Computed values

| Formula | Symmetry | Case | Method | Remark | Result |
|---|---|---|---|---|---|
| CrNaSe$_{2}$ | P$\bar{3}$m1 | Co$_{Cr}$, 1 in 9 | PBEsol+SOC | - | total magnetic moment per cell 24 Bohr magnetons; highest spin moment of any atom 2.987 Bohr magnetons; highest atom-resolved orbital moment m$_{L}$ in absolute value 0.022 Bohr magnetons |
| Ba2FeNbO6 | Fm-3m | N substituting for O, 1 in 24 | r2SCAN+rVV10 | not the ground state | total magnetic moment per cell 19 Bohr magnetons; highest spin moment of any atom 4.054 Bohr magnetons |
| Hf₂IrO₈W | Cmmm, No. 65 | neutral W-on-Hf antisite defect, calculated in a cell of 24 atoms | r2SCAN | doubtful | total magnetic moment per cell 2 Bohr magnetons; highest spin moment of any atom 0.911 Bohr magnetons |
| Rh2Pd13 | P-1 | Cu substituting for Rh, 1 in 4 | PBEsol | doubtful | total magnetic moment per cell 0.000 Bohr magnetons; highest spin moment of any atom 0.000 Bohr magnetons |
| PtAg$_{3}$F$_{7}$ | Cm | V$_{F}^{×}$ (site 2 of 5), 33-atom cell | PBEsol | - | total magnetic moment per cell 1 Bohr magnetons; highest spin moment of any atom 0.272 Bohr magnetons |
| Tl$_{2}$GeSe$_{3}$ | P$\bar{1}$ | substitutional vanadium on the Ge site, 1 in 6 | PBEsol | - | total magnetic moment per cell 1 Bohr magnetons; highest spin moment of any atom 0.799 Bohr magnetons |
| FeWNb$_{14}$ | P4/mmm | V$_{Nb}^{×}$ (site 4 of 5), 32-atom cell | HISS | doubtful | total magnetic moment per cell 2.108 Bohr magnetons |
| kesterite ZnAg$_{2}$GeSe$_{4}$ | - | As$_{Se}$, 1 in 16 | r2SCAN | - | total magnetic moment per cell 1 Bohr magnetons; highest spin moment of any atom 0.258 Bohr magnetons |
| rhombohedral potassium niobium oxide | R3m | Sc$_{Nb}$, 1 in 7 | HSE06 | doubtful | total magnetic moment per cell 2 Bohr magnetons |
| ordered Mg$_{0.25}$Cd$_{0.75}$Te | P$\bar{4}$3m | Ga$_{Cd}$, 1 in 12 | DD-r2SCANH | doubtful | total magnetic moment per cell 1 Bohr magnetons |
| ordered Sc$_{0.4}$In$_{0.4}$Al$_{0.2}$N | R$\bar{3}$m | V$_{In}^{×}$, 40-atom cell | PBEsol | doubtful | total magnetic moment per cell 0.281 Bohr magnetons; highest spin moment of any atom 0.123 Bohr magnetons |
| ClN₃Pb | P2₁/m, No. 11 | neutral vacancy on the N sublattice (site 3 of 3), calculated in a cell of 40 atoms | LDA | - | total magnetic moment per cell 1 Bohr magnetons; highest spin moment of any atom 0.212 Bohr magnetons |
| pyrochlore calcium pyroniobate | - | Pt$_{Nb}$, 1 in 8 | r2SCAN | - | total magnetic moment per cell 1 Bohr magnetons; highest spin moment of any atom 0.183 Bohr magnetons |
| yttrium orthoaluminate | Pnma | Pb$_{Y}$, 1 in 8 | HLE17 | - | total magnetic moment per cell 1.002 Bohr magnetons; highest spin moment of any atom 0.250 Bohr magnetons |
| Cs4HBr3 | Cmmm | Te substituting for Br (site 1 of 2), 16.7% Te | SOGGA | - | total magnetic moment per cell 1 Bohr magnetons; highest spin moment of any atom 0.332 Bohr magnetons |
| CsZnInCl6 | P312 | neutral F interstitial, 27-atom cell | r2SCAN | - | total magnetic moment per cell 1 Bohr magnetons; highest spin moment of any atom 0.311 Bohr magnetons |
| sodium hexafluorovanadate(III) | P2$_{1}$/c | Hg$_{Na}$ (7-fold site), 16.7% Hg | r2SCAN+D3(BJ) | - | total magnetic moment per cell 3 Bohr magnetons; highest spin moment of any atom 1.301 Bohr magnetons |
| Ga$_{7}$P$_{4}$As$_{2}$Sb | Cm | V$_{Ga}^{×}$ (site 7 of 7), 42-atom cell | PBEsol | doubtful | total magnetic moment per cell 0.250 Bohr magnetons; highest spin moment of any atom 0.047 Bohr magnetons |
| MoSSe | P3m1 | As$_{Se}$ (site 1 of 3), 8.33% As | LDA | doubtful: the moment doesn't fit the electron count, so bands are partly filled on this k-mesh | total magnetic moment per cell 0.742 Bohr magnetons; highest spin moment of any atom 0.123 Bohr magnetons |
| AgNCO | P2$_{1}$/m | Se$_{N}$, 1 in 12 | rVV10 | - | total magnetic moment per cell 1 Bohr magnetons; highest spin moment of any atom 0.157 Bohr magnetons |
| CuBS2 | I-42d | Ti substituting for Cu, 10% Ti | r2SCAN | - | total magnetic moment per cell 2.926 Bohr magnetons; highest spin moment of any atom 1.558 Bohr magnetons |
| AgAlTe2 | I-42d | Fe substituting for Ag, 1 in 8 | r2SCAN+rVV10 | - | total magnetic moment per cell 3 Bohr magnetons; highest spin moment of any atom 2.848 Bohr magnetons |
| B$_{3}$N$_{2}$P | C222 | V$_{N}^{×}$ (site 1 of 3), 72-atom cell | vdW-DF-cx | - | total magnetic moment per cell 0.985 Bohr magnetons; highest spin moment of any atom 0.098 Bohr magnetons |
| CoTlB$_{2}$O$_{6}$ | R$\bar{3}$ | V$_{B}^{×}$, 30-atom cell | PBEsol | - | total magnetic moment per cell 3 Bohr magnetons; highest spin moment of any atom 0.559 Bohr magnetons |
| chalcopyrite zinc tin antimonide | - | Ta$_{Zn}$, 1 in 8 | HSE06 | doubtful | total magnetic moment per cell 1 Bohr magnetons |
| hexagonal-diamond germanium | - | Mn$_{Ge}$, 1 in 48 | PBEsol | doubtful: the k-mesh, or the interpolation on it, may be too coarse | total magnetic moment per cell 3.009 Bohr magnetons; highest spin moment of any atom 3.097 Bohr magnetons |
| VCr$_{3}$InTe$_{8}$ | R3m | Vac$_{Te}^{×}$ (next to 3 Cr and 1 In), 26-atom cell | HISS | - | total magnetic moment per cell 20.52 Bohr magnetons; highest spin moment of any atom 3.622 Bohr magnetons |
| zinc-blende GaSb | F-43m | Zr substituting for Ga, 1 in 16 | AM05 | - | total magnetic moment per cell 0.924 Bohr magnetons; highest spin moment of any atom 0.460 Bohr magnetons |
| CoSc$_{7}$Cl$_{12}$ | R$\bar{3}$ | Co$_{Cl}^{×}$ (site 1 of 2), 40-atom cell | PBEsol | - | total magnetic moment per cell 0.001 Bohr magnetons; highest spin moment of any atom 0.172 Bohr magnetons |
| VNbO$_{5}$ | Pnma | Zr$_{Nb}$, 1 in 4 | HSE06 | doubtful | total magnetic moment per cell 1 Bohr magnetons |
| 1T-vanadium diselenide | - | Sb$_{Se}$, 1 in 18 | HSE06+D3(BJ) | doubtful | total magnetic moment per cell 5.787 Bohr magnetons; highest spin moment of any atom 1.716 Bohr magnetons |
| CaHfO3 | Imma | neutral Hf vacancy, 30-atom cell | Hartree-Fock | - | total magnetic moment per cell 4 Bohr magnetons; highest spin moment of any atom 0.784 Bohr magnetons |